Computed values

Cl3 Rb1 V1 [P6_3/mmc] | r2SCAN+U+rVV10 | density: 3.20 g/cm³ | energy above competing phases: -37 meV/atom
Bi2O2(CN2) [Fmmm] | DFT-r2SCAN | density: 7.72 g/cm³ | energy above competing phases: 235 meV/atom | cohesive energy: 4.35 eV/atom